Compound	Case	Method	Nearest-neighbour distance dNN of B (neighbour: O), charge -3 [angstrom]
monoclinic hafnium(IV) oxide	B_i defect	DD-RSH-CAM	1.40